Simulation summary

We ran DFT (PBEsol) on manganese cluster (n = 4) on a bare RuO₂(110) substrate (lowest flat-lying form) (remark: the slab's magnetism may be an artefact) and found that its closest Mn···Mn contact within the cluster is 2.96 Å, its shortest bond length to surface O is 1.89 Å, its overall charge state of the cluster from Bader charge analysis is 4.03 e, its Hirshfeld net spin population N↑ − N↓ of the cluster is 0.0 μB and its adhesion energy of the cluster to the support, without cluster relaxation energy (positive = attractive) is 13.30 eV.